{"compound": "reaction Rh(C2H4)2(acac)* + H* → Rh(C2H4)2* + Hacac* on Rh(111) precovered with 10.2 H per nm²", "system": "1.57 nm² cell, Hacac: acetylacetone (enol), acac: acetylacetonate", "method": "r2SCAN+rVV10//rev-vdW-DF2", "remark": "the same calculation in rev-vdW-DF2 missed its lab check on clean surfaces' barriers; only an estimate, as no saddle converged; the slab's lower magnetic state isn't used", "activation barrier from reactants adsorbed at infinite separation [eV]": 1.38}
{"compound": "reaction Ir(C2H4)2(acac)* + O* → Ir(C2H4)2* + CH3C(O)2CHC(CH3)O* on Ir(100)", "system": "acac: acetylacetonate", "method": "optB88-vdW//rev-vdW-DF2", "remark": "the same calculation in rev-vdW-DF2 missed its lab check; the path may rise further; only an estimate, as no saddle converged", "activation barrier from reactants adsorbed at infinite separation [eV]": 0.92}